Computed values

CeZr₃O₈ [Pm3̄m, No. 221] / DFT-r2SCAN / hole effective mass (harmonic mean over directions): 1.489 m_0 / Voigt–Reuss–Hill shear modulus: 102.6 GPa / Young's modulus (Voigt–Reuss–Hill average): 269.2 GPa / ω_max(Γ) of the simulation cell: 674.1 cm^-1 / isotropic Poisson ratio (VRH): 0.312 / polycrystalline longitudinal sound velocity: 7.611 km/s
Cs2SnBrI5 [I4mm], neutral I vacancy (site 2 of 2), 36-atom cell, from the pure elements / DFT-PBEsol (remark: doubtful) / ΔEf: 0.77 eV
NbSSe [P6₃mc, No. 186], atomically thin sheet, 2 layers / rev-vdW-DF2 / N(E) within ~0.2 eV of EF: 0.918 states/eV per atom
TiGeSi₂N₄O₂ [P1, No. 1] / PBE+U (remark: doubtful: it includes the strain energy of another functional's geometry) / excess enthalpy over a mechanical mixture of Cm GeSiN₂O and Cm TiSiN₂O: 26.55 meV per atom
GeBi₂Te₄ [R3m, No. 160] / DFT-HSE06 (remark: doubtful: the step to a band edge, which was taken from another method's bands, may not hold here) / theoretical Eg (direct): 0.440 eV [measured: GeBi2Te4 (R-3m): band gap = 0.18 eV]
wurtzite GaN [P63mc], (10-10) surface, 8.3 Å film / HSE06@PBE / ionization potential (IP): 6.54 eV [measured: GaN (P63mc): ionisation energy = 7.5 eV (p-type; sum of electron affinity and band gap)]
Ti₃Nb₃Al₂C₄ [P3m1, No. 156] / DFT-PBEsol / N(E) within ~0.4 eV of EF: 0.327 states/eV per atom
Au₃Cu [Pm3̄m, No. 221], (111) surface, 9.2 Å film / CHGNet 0.3.0 (machine-learned potential) / specific surface energy: 0.39 J m⁻²
zinc-blende InP [F-43m] / PBEsol+D3(BJ) / theoretical Eg (direct): 0.351 eV [measured: band gap = 1.35 eV (300 K)]
Sc₂Ga₂SiO₈ [C2/m, No. 12], neutral Li at an interstitial site (Liᵢ), 39-atom cell / DFT-r2SCAN / theoretical max. energy gap near EF: 4.144 eV / theoretical energy separation between the highest filled and lowest empty states: 0.000 eV
YNbO4 [Imm2], (010) surface, 13.2 Å film / DFT-PBE / ionization potential (IP): 6.61 eV
CuAu-type NaBi / WC / N(E) within ~0.4 eV of EF: 0.378 states/eV per atom